{"formula": "amorphous InGaZnO4 of low density (5.24 g/cm³)", "case": "Zn atom (bonded to 4 O at 1.91 to 2.08 Å), defect-free, quenched sample 1", "xc": "LAK on r2SCAN geometries", "remark": "such values missed their lab check; a learned potential made the glass", "C_Q(⁶⁷Zn) [MHz]": 24.9}